Simulation summary

compound; symmetry; functional; mean longitudinal polar phonon [meV]
scandium selenide (ScSe2); C2/m; r²SCAN; 33
Ag2GaAlTe4; I-4; r2SCAN+rVV10 and r2SCAN; 26
potassium zinc arsenide (KZnAs); P-6m2; r2SCAN+rVV10 and r2SCAN; 23
h-magnesium oxide; P6_3/mmc; r²SCAN; 86